Computed values

[ωB97X-D3(BJ)] gas-phase abstraction reaction of Br atoms with SiH3N(CH3)2 to give SiH2N(CH3)2 and HBr: new Br–H bond length in the second product = 1.42 Å, Br–H Mayer bond order in the second product (new bond) = 0.99, q(Br) (Hirshfeld, second product) = -0.10 e
[ωB97X-D3(BJ)] gas-phase abstraction reaction of Br atoms with SiH3N(CH3)2 to give SiH3N(CH2)(CH3) and HBr: new Br–H bond length in the second product = 1.42 Å, Br–H Mayer bond order in the second product (new bond) = 0.99, q(Br) (Hirshfeld, second product) = -0.10 e
[ωB97X-D3(BJ)] bimolecular oxidative-addition reaction between RhCl3(g) and HBr(g) producing RhHBrCl3(g): internuclear distance of the reacting Br–H bond in the second reactant = 1.42 Å, Br-H Mayer BO (reacting bond, reactant 2) = 0.99, charge on the bromine centre in the second reactant by Hirshfeld partitioning = -0.10 e